{"formula": "Ti₅Si₃", "sg": "P6₃/mcm, No. 193", "case": "Ni diffusing interstitially", "xc": "optB86b-vdW on r2SCAN geometries", "remark": "not checked against measurements", "migration energy along [001] [eV]": 0.30, "migration energy for three-dimensional diffusion [eV]": 2.45, "transition-state solution energy of Ni, highest saddle, vs. elemental bulk Ni [eV]": 0.59}
{"formula": "Rh", "sg": "Fm-3m", "case": "Ti migration by the vacancy mechanism, path: the lowest for long-range travel, on Rh's site, paired with a vacancy of Rh", "xc": "RPBE", "E_mig [eV]": 1.68}
{"formula": "ZrN", "sg": "Fm-3m, No. 225", "case": "vacancy-mediated migration of Cu, N-site substitutional–vacancy pair, vacancy also on the N site", "xc": "HSE06 on r2SCAN geometries", "remark": "not checked against measurements; a hybrid on so coarse a k-mesh is unreliable in a metal; activation energies built on it missed their lab check", "migration energy for three-dimensional diffusion [eV]": 2.99}
{"formula": "rutile GeO₂", "case": "N diffusing interstitially, path: the lowest for long-range travel, charge -1", "xc": "DFT-r2SCAN", "remark": "not checked against measurements", "E_mig [eV]": 2.06, "migration volume (positive if pressure raises the barrier) [Å³]": -3.0, "biaxial strain sensitivity of the activation energy for migration, (001) plane, tension positive [meV/%]": 197, "smallest signed change in migration barrier per unit tensile strain over all orientations, uniaxial stress along [100] [meV/%]": 26, "upper limit over orientations of the slope of hopping barrier versus tensile strain, uniaxial loading along [100] [meV/%]": 78}
{"formula": "the Al adatom on Al-terminated D023 Al3Zr(103)", "case": "ideal cut, lowest-energy termination", "xc": "DFT-PBEsol", "remark": "the same calculation in r2SCAN missed its lab check on pure metals' adatoms; this ideal face wouldn't be stable in equilibrium", "migration energy along [010] [eV]": 0.66, "saddle-point energy for migration along [010] relative to the path's lowest metastable state [eV]": 0.53, "migration barrier perpendicular to [010] [eV]": 1.05}
{"formula": "Cu adatom on Al-terminated D513 Cu2Al3(0001)", "case": "top atoms rearranged into the most stable geometry found in the bulk-terminated surface cell", "xc": "DFT-r2SCAN", "remark": "this method missed its lab check on pure metals' adatoms; this form of the face wouldn't be stable in equilibrium", "energy barrier to migration [eV]": 1.24}
{"formula": "TaC", "sg": "Fm-3m, No. 225", "case": "vacancy-mediated migration of Co, C-site substitutional–vacancy pair, vacancy also on the C site", "xc": "PBEsol on r2SCAN geometries", "remark": "not checked against measurements; activation energies built on it missed their lab check", "migration energy for three-dimensional diffusion [eV]": 2.60, "E_saddle,max (solute hops) − E_min (solute–vacancy pair) [eV]": 1.81}
{"formula": "c-In₂O₃", "case": "Ge diffusing interstitially, path: the lowest for long-range travel, charge +2", "xc": "DFT-PBEsol", "remark": "not checked against measurements", "E_mig [eV]": 1.02}
{"formula": "adsorbed silicon atom on the Si-terminated surface of (10-11)-oriented C40 NbSi₂", "case": "top atoms rearranged into the most stable geometry found in the bulk-terminated surface cell", "xc": "DFT-PBEsol", "remark": "the same calculation in r2SCAN missed its lab check on pure metals' adatoms; this form of the face wouldn't be stable in equilibrium", "migration energy along [010] [eV]": 0.46}
{"formula": "α-Al₂O₃", "case": "Br diffusing interstitially, path: the lowest for long-range travel, charge -1", "xc": "DFT-HSE06", "remark": "not checked against measurements", "E_mig [eV]": 1.51, "migration volume (positive if pressure raises the barrier) [Å³]": -2.5, "biaxial strain sensitivity of the activation energy for migration, (001) plane, tension positive [meV/%]": 28, "smallest signed change in migration barrier per unit tensile strain over all orientations, uniaxial stress along [100] [meV/%]": -12, "upper limit over orientations of the slope of hopping barrier versus tensile strain, uniaxial loading along [100] [meV/%]": 41}
{"formula": "the Al adatom on fcc Al(311)", "case": "ideal cut", "xc": "RPBE", "remark": "the same calculation in r2SCAN missed its lab check; a lower path may exist; no saddle was resolved above the path's highest minimum; the saddle point is unconfirmed", "migration barrier perpendicular to [0-11] [eV]": 0.68, "E_act for diffusion across [0-11] (formation energy + hopping barrier) [eV]": 0.87}
{"formula": "quartz (SiO₂)", "sg": "P3₂21, No. 154", "case": "H diffusing interstitially, path: the lowest for long-range travel along one line, charge +1", "xc": "DFT-PBEsol", "remark": "not checked against measurements", "E_mig [eV]": 0.28, "migration volume (positive if pressure raises the barrier) [Å³]": 2.9, "biaxial strain sensitivity of the activation energy for migration, (001) plane, tension positive [meV/%]": -11, "smallest signed change in migration barrier per unit tensile strain over all orientations, uniaxial stress along [100] [meV/%]": -48, "upper limit over orientations of the slope of hopping barrier versus tensile strain, uniaxial loading along [100] [meV/%]": 19}
{"formula": "diffusion of the Sc vacancy along the Σ11 (113)[1-10] symmetric tilt grain boundary in L12 Al3Sc", "xc": "RPBE", "remark": "not checked against measurements", "migration energy along [1-10] [eV]": 2.48, "migration energy along [33-2] [eV]": 4.05, "excess migration barrier over bulk for the easiest direction [eV]": -0.75, "migration barrier in the easiest direction minus the bulk's, plus the segregation energy [eV]": -1.24}
{"formula": "diffusion of the Rh vacancy along the Σ5 (310)[001] symmetric tilt grain boundary in CsCl-type RhAl", "xc": "DFT-r2SCAN", "remark": "not checked against measurements", "migration energy along [001] [eV]": 1.91, "migration energy along [1-30] [eV]": 4.00, "excess migration barrier over bulk for the easiest direction [eV]": -1.72, "migration barrier in the easiest direction minus the bulk's, plus the segregation energy [eV]": -1.98}
{"formula": "Os₂Al₃", "sg": "I4/mmm, No. 139", "case": "Al vacancy defect (Vac_Al)", "xc": "RPBE", "remark": "the same calculation in r2SCAN missed its lab check on diffusion in compounds; uses lower magnetic states in which it wasn't relaxed", "basal-plane migration energy [eV]": 0.87, "activation energy for diffusion in the basal plane (formation + migration), stoichiometric crystal at 300 °C [eV]": 3.04, "migration barrier along c [eV]": 1.94, "activation energy for diffusion along c (formation + migration), stoichiometric crystal at 300 °C [eV]": 4.12}
{"formula": "Ti₂CN", "sg": "I4₁/amd, No. 141", "case": "vacancy-mediated migration of Co, alloy with ordered site occupancy, diffusing atom at a Ti lattice site, forming a pair with a missing Ti atom", "xc": "PBEsol on r2SCAN geometries", "remark": "not checked against measurements; activation energies built on it missed their lab check", "migration energy for three-dimensional diffusion [eV]": 3.76, "E_saddle,max (solute hops) − E_min (solute–vacancy pair) [eV]": 2.13}